Calculated properties

According to r2SCAN with spin–orbit coupling, LaPtSi2 (space group Cmcm) (r2SCAN structure, axes c < a < b) has a Sharvin conductance per unit area through the (001) plane of 0.459 ×10¹⁵ S/m², a Sharvin conductance per unit area through the (100) plane of 0.457 ×10¹⁵ S/m², a Sharvin conductance per unit area through the (010) plane of 0.271 ×10¹⁵ S/m², a Sharvin conductance per unit area through the (110) plane of 0.451 ×10¹⁵ S/m², a Sharvin conductance per unit area through the (101) plane of 0.453 ×10¹⁵ S/m² and a Sharvin conductance per unit area through the (011) plane of 0.455 ×10¹⁵ S/m².
According to DFT-HSE06, oxygen vacancy in amorphous indium–gallium oxide (In:Ga atomic ratio 1:5) (sample #2 (180 atoms), Fermi level at the CBM, relative to ½O2) (remark: a learned potential made the glass; not checked against measurements) has a combined formation (lowest) and long-range migration energy, E_f + Eb, in the +2 charge state of 4.46 eV.
At the RPBE-D3//r2SCAN+rVV10 level, Hf(NEtMe)4 adsorbed on hydroxylated α-Al2O3(0001), with 15.3 bridging OH per nm² (non-dissociative adsorption, θ = 0.73 nm⁻²) (remark: not checked against measurements) shows an energy of adsorption, negative when adsorption is favorable of -1.19 eV.
At the r2SCAN+rVV10 level, the reaction O-H* + MoO2Cl2 → O-MoO2Cl* + HCl at a full inhibitor layer of (dimethylamino)trimethylsilane (bound by SiMe3(NMe2) + H* → SiC3H9* + C2H7N; 2.7 per nm²), less one molecule per cell, on amorphous MoO3 with 4.1 OH per nm² (a model of molybdenum's native oxide) (1.46 nm² cell) (remark: not checked against measurements; from a constrained structure, not a true saddle; one patch of a glass that a learned potential made) shows an ETS relative to the separated reactants of -0.22 eV, an activation barrier relative to the adsorbed state of 0.75 eV and a shift of the transition-state energy by the inhibitor, inhibited less uninhibited surface, each at its best site of -0.25 eV.
At the RPBE level, boundary self-diffusion in fcc Ag along the Σ5 (310)[001] STGB (remark: the same calculation in r2SCAN missed its lab check) shows a sum of migration energy along [001] and any defect formation energy of 0.44 eV, a sum of migration energy along [1-30] and any defect formation energy of 0.62 eV and a minimum activation energy over directions, referenced to bulk diffusion of -0.75 eV.
At the ωB97M-V//ωB97X-D3(BJ) level, the ligand-exchange reaction TiI4 + Al(N(CH3)2)3 → Ti(N(CH3)2)I3 + Al(N(CH3)2)2I in the gas phase (remark: not checked against measurements; part of the path wasn't followed, so the barrier may be higher) shows an enthalpy of the singlet transition state relative to the separated reactants at 298 K of -16.2 kJ/mol.
According to B3LYP-D4/C-PCM with no outer waters, [PdCl2(H2O)2] in aqueous solution (square planar, S = 0) has an O–H distance for the bond involving the most positive hydrogen atom of 0.974 Å, a zero-point energy correction of 137.7 kJ/mol and a palladium coordination number (CN) of 4.
At the transition-state theory on ωB97M-V//PBE0-D3(BJ) level, the gas-phase reaction Mg(OtBu)2 → Mg(OH)(OtBu) + Me2C=CH2 (remark: not checked against measurements) shows a decadic logarithm of k∞ in s⁻¹ at a temperature of 200 °C of -14.8, a decadic logarithm of k∞ in s⁻¹ at a temperature of 300 °C of -9.6 and a decadic logarithm of k∞ in s⁻¹ at a temperature of 400 °C of -6.0.
At the PBEsol on r2SCAN+rVV10 geometries level, a rutile TiO2 supercell (8 formula units) containing 1 oxygen vacancy and 2 Al substituting for Ti (single SQS, zero stress, space group Cm, ideal rutile axes with a ≤ b) (remark: not checked against measurements) shows an average BEC of Ti along a of 5.61 e, a mean Born effective charge Z*bb of Ti of 5.61 e, an average c-axis Born charge of titanium of 5.98 e, an average BEC of Al along a of 2.83 e, a mean Born effective charge Z*bb of Al of 2.83 e and an average c-axis Born charge of aluminum of 4.04 e.
At the HSE06 (relaxed in HSE06) level, V_O defect in amorphous In-Ga-Zn oxide, In/Ga/Zn = 1/2/1 (sample size 30 (sites that can act as electron traps), Fermi level at EC) (remark: a learned potential made the glass; not checked against measurements) shows a fraction of sites with stable charge state 0 of 70 % and a fraction of sites with stable charge state +2 of 30 %.
At the PBE0-D3(BJ) level, the gas-phase reaction SeHPh → Se + C6H6 (remark: not checked against measurements) shows an enthalpy change of the reaction at 298 K of 163.7 kJ/mol and a molar reaction entropy Δ_rS_m at 298 K and 1 bar of 98 J/(mol K).
At the PBE0-D3(BJ)//ωB97X-D3(BJ) level, the electron-impact fragmentation of HfCl3(NH2) gas into the positive ion HfCl3⁺ and the negative ion NH2⁻ (remark: not checked against measurements) shows a 0 K thermochemical limit for the reaction of 11.76 eV.